DFT results

Calculations on the Zr_Al–Ca_Al center in 2H-AlN (charge -1, spin 1/2, about Cs symmetry, nucleus: Al with 4 N at 1.89 to 1.90 Å, 5.29 Å from the atom with the most spin) with PBEsol on HSE06 geometries (remark: the isotropic part lacks core polarization) yield a ²⁷Al Fermi contact coupling A_iso of 12.2 MHz and a b(²⁷Al) = (A∥ − A_iso)/2 of 0.40 MHz.